DFT results

1. Zn2Cd3S2Te3 in R3m, (11-20) surface, 6.4 Å thick film: PBEsol calculated band gap 1.7 eV
2. barium zirconium phosphide (BaZrP2) in R-3m, (11-20) surface, 3.9 Å thick film: HSE12s calculated band gap 1.7 eV
3. titanium manganese antimonide (TiMn2Sb) in Fm-3m, (1 1 0) surface, 4.2 Å thick film: PBEsol+SOC (remark: doubtful) calculated band gap 0.0 eV
4. NbW3Mo8 in Cmmm: r2SCAN calculated band gap 0.0 eV
5. Bi4ScSbTe9 in Cm: r2SCAN+rVV10 calculated band gap 1.0 eV
6. La3NPBi in P21/m, (010) surface, 8.6 Å film: r2SCAN calculated band gap 0.8 eV
7. CaZn3Al in I4mm, (100) surface, 10.4 Å film: HSEsol calculated band gap 0.0 eV
8. Si2GeC3 in Cm: r2SCAN calculated band gap 2.4 eV
9. ScPtNiSn in F-43m: HSE06 calculated band gap 0.0 eV
10. Ru-Co-Cu compound Ru3Co2Cu in Amm2, (0 1 0) surface, 6.6 Å thick film: PBEsol calculated band gap 0.0 eV
11. Ti2PdN in R-3m, (11-20) surface, 4.4 Å film: HSE06 calculated band gap 0.0 eV
12. Ta-Nb-Zn compound TaNbZn6 in P4/mmm: HSE06 calculated band gap 0.0 eV
13. Sc-Ta-Ni-Ga compound ScTaNi4Ga2 in Amm2: HSE06 calculated band gap 0.0 eV
14. Rh2O3 in Pbcn, (100) surface, 14.5 Å film: rev-vdW-DF2 calculated band gap 0.4 eV; vs measured: bulk Rh2O3 (I, R-3c): band gap = 1.4 eV
15. TiPtAuCu in I-4m2, (100) surface, 5.8 Å film: MGGAC calculated band gap 0.0 eV
16. CdHg3S2Te2 in R3m, (11-20) surface, 6.6 Å film: PBEsol calculated band gap 0.9 eV
17. Ag-Al compound AgAl8 in I4/mmm, (1 0 1) surface, 10.9 Å thick film: HSE06 calculated band gap 0.0 eV
18. Y2MgGeO6 in R-3, (11-20) surface, 8.1 Å thick film: HSE06 calculated band gap 5.0 eV
19. Hg2Cd3S3Se2 in C2, (1 0 0) surface, 18.8 Å thick film: HSEsol calculated band gap 1.4 eV
20. Ag3GeS4 in Pmn21, (0 1 0) surface, 13.6 Å thick film: HSE06 calculated band gap 0.0 eV
21. W3Mo2Ge2Si8 in C2/m, (110) surface, 7.8 Å film: PBEsol calculated band gap 0.0 eV
22. Sn2Ge2S3Se5 in Pm, 2D sheet, layer count 3: rVV10 (remark: doubtful: the gap is so narrow that the bands may be crossed or inverted) calculated band gap 0.1 eV
23. Cs2CdSbH in P21/m: PBEsol calculated band gap 1.4 eV
24. Ta-V-Mo compound Ta3V2Mo3 in Immm, (0 1 0) surface, 9.0 Å thick film: HSE06 calculated band gap 0.0 eV
25. Al3BNP3 in Cm, (0 1 0) surface, 8.7 Å thick film: HSE06 calculated band gap 1.4 eV
26. scandium telluride (ScTe3) in Cmcm, 2D sheet, layer count 2: HSE06+D3(BJ) calculated band gap 0.0 eV
27. Ru-Pt-Pd compound RuPt4Pd in P4/mmm, (1 1 0) surface, 5.8 Å thick film: MS-B86bl calculated band gap 0.0 eV
28. Cu-Al compound Cu5Al in P-62m, (10-10) surface, 7.6 Å thick film: HSE06 calculated band gap 0.0 eV
29. Ti-Nb-Mo compound Ti2NbMo3 in Amm2: HISS calculated band gap 0.0 eV
30. ZnLi2GeO4 in Pmn21, (0 1 0) surface, 11.0 Å thick film: PBEsol calculated band gap 3.2 eV
31. Zn2GePbAs4 in Fmm2: v2-sregTM calculated band gap 0.0 eV
32. GaAlAgLiS4 in I-4: HSE06 calculated band gap 3.5 eV